NaRuO<sub>2</sub> (space group P-1), non-spin-polarized
functional: r2SCAN
calculated min. direct gap: 0.74 eV

Cs3K3Pd2Pt (space group P-62m)
functional: PBE
formation energy: 0.0 eV per atom

BaCoF<sub>4</sub> (space group Cmc2<sub>1</sub>)
functional: r2SCAN+U
formation energy: -3.3 eV per atom

Co<sub>2</sub>Mn<sub>2</sub>O<sub>5</sub>(OH)<sub>3</sub> (space group Pm)
functional: r2SCAN
net spin moment: 0.0 μ_B/atom

HfCuGeO (space group P4/nmm), non-spin-polarized
functional: HSE06
mean atomic volume: 14 A^3/atom

K3As11 (space group C2)
functional: r2SCAN
D<sub>calc</sub>: 3.24 g/cc
energy relative to the most stable decomposition products: 39 meV per atom
E<sub>coh</sub>: 2.75 eV per atom

Cs<sub>2</sub>Si<sub>2</sub>S<sub>5</sub> (space group I-42m)
functional: HSEsol
calculated VBM–CBM gap: 3.8 eV

Cs<sub>3</sub>Cr<sub>2</sub>Cl<sub>9</sub> (space group R3m)
functional: r2SCAN
formation energy: -1.9 eV per atom